r2SCAN run on MnLi2NaH6 in R3, No. 146 finished: Mn–H nearest-neighbor distance = 1.62 Å, Li–H nearest-neighbor distance = 1.91 Å, Na–H nearest-neighbor distance = 2.15 Å
r2SCAN+rVV10 run on LaSb3Te6 in P21/m finished: Sb–Te nearest-neighbor distance = 2.86 Å, La–Te nearest-neighbor distance = 3.25 Å
r2SCAN+rVV10 run on NbTaSe4 in P-6m2, No. 187 finished: Nb–Se nearest-neighbor distance = 2.60 Å, Ta–Se nearest-neighbor distance = 2.60 Å
r2SCAN run on Pa2CmO6 in P-3m1 finished: Pa–O nearest-neighbor distance = 2.18 Å, shortest Cm–O bond length = 2.43 Å
r2SCAN run on Ba3Te3O8Br2 in Pnma, No. 62 finished: Te–O nearest-neighbor distance = 1.84 Å, Ba–O nearest-neighbor distance = 2.67 Å, Te–Br nearest-neighbor distance = 3.32 Å, Ba–Br nearest-neighbor distance = 3.38 Å
r2SCAN+rVV10 run on WPdCs2Se4 in Fddd, No. 70 finished: W–Se nearest-neighbor distance = 2.36 Å, Pd–Se nearest-neighbor distance = 2.52 Å, Cs–Se nearest-neighbor distance = 3.55 Å
r2SCAN run on ReNa2KCs2O6 in C2/m, No. 12 finished: Re–O nearest-neighbor distance = 1.89 Å, Na–O nearest-neighbor distance = 2.24 Å, K–O nearest-neighbor distance = 2.68 Å, Cs–O nearest-neighbor distance = 2.94 Å
r2SCAN run on Zn3IrNi4 in Pmma, No. 51 finished: Ni–Zn nearest-neighbor distance = 2.48 Å, Ni–Ir nearest-neighbor distance = 2.54 Å
r2SCAN run on Rb3IrF6 in C2/m finished: Ir–F nearest-neighbor distance = 2.02 Å, Rb–F nearest-neighbor distance = 2.66 Å
r2SCAN run on V8NbTi3 in R3m, No. 160 finished: shortest V–V distance = 2.47 Å, Ti–V nearest-neighbor distance = 2.92 Å, Nb–V nearest-neighbor distance = 2.93 Å
r2SCAN+rVV10 run on Al2Ba5S8 in Cmce, No. 64 finished: Al–S nearest-neighbor distance = 2.23 Å, Ba–S nearest-neighbor distance = 3.01 Å
r2SCAN run on RhTa3 in P4/mmm, No. 123 finished: Ta–Rh nearest-neighbor distance = 2.78 Å, shortest Ta–Ta distance = 2.82 Å
r2SCAN run on Mg3Pt4Ga4 in Immm finished: Pt–Ga nearest-neighbor distance = 2.49 Å, Mg–Pt nearest-neighbor distance = 2.74 Å
r2SCAN+rVV10 run on Hg2CeCs2S5 in P2/c, No. 13 finished: Hg–S nearest-neighbor distance = 2.39 Å, Ce–S nearest-neighbor distance = 2.75 Å, Cs–S nearest-neighbor distance = 3.43 Å
r2SCAN run on Al3CuPt4La2 in P-4m2, No. 115 finished: Pt–Al nearest-neighbor distance = 2.50 Å, Pt–Cu nearest-neighbor distance = 2.58 Å, La–Pt nearest-neighbor distance = 3.21 Å
r2SCAN run on Al2CuPt9 in P4/mmm, No. 123 finished: Pt–Al nearest-neighbor distance = 2.71 Å, Pt–Cu nearest-neighbor distance = 2.74 Å, shortest Pt–Pt distance = 2.74 Å
r2SCAN+rVV10 run on C8H7N3O3S in P-1, No. 2 finished: C–H nearest-neighbor distance = 1.08 Å, C–O nearest-neighbor distance = 1.22 Å, C–N nearest-neighbor distance = 1.31 Å, shortest C–C distance = 1.35 Å, shortest N–N distance = 1.36 Å, C–S nearest-neighbor distance = 1.72 Å
r2SCAN run on ThBa2PoO6 in R-3, No. 148 finished: Po–O nearest-neighbor distance = 2.26 Å, Th–O nearest-neighbor distance = 2.30 Å, Ba–O nearest-neighbor distance = 2.68 Å
r2SCAN run on Ga2Rh3Ni3 in Pmmm, No. 47 finished: shortest Ni–Ni distance = 2.50 Å, Ni–Rh nearest-neighbor distance = 2.52 Å, Rh–Ga nearest-neighbor distance = 2.52 Å
r2SCAN run on Al6AuLa2Si4 in R-3m, No. 166 finished: Al–Si nearest-neighbor distance = 2.52 Å, Au–Al nearest-neighbor distance = 2.57 Å, La–Si nearest-neighbor distance = 3.10 Å
r2SCAN+rVV10 run on C12H22N10O8 in P-1 finished: H–O nearest-neighbor distance = 0.98 Å, H–N nearest-neighbor distance = 1.03 Å, C–H nearest-neighbor distance = 1.09 Å, O–N nearest-neighbor distance = 1.24 Å, shortest N–N distance = 1.27 Å, C–N nearest-neighbor distance = 1.35 Å
r2SCAN run on HfLaF7 in P21, No. 4 finished: Hf–F nearest-neighbor distance = 2.00 Å, La–F nearest-neighbor distance = 2.32 Å
r2SCAN run on ZnCaP14 in Pnma, No. 62 finished: shortest P–P distance = 2.19 Å, Zn–P nearest-neighbor distance = 2.39 Å, Ca–P nearest-neighbor distance = 2.87 Å
r2SCAN+U run on Ni3Se4O10Cl2 in C2/m, No. 12 finished: Se–O nearest-neighbor distance = 1.66 Å, Ni–O nearest-neighbor distance = 2.03 Å, Ni–Cl nearest-neighbor distance = 2.37 Å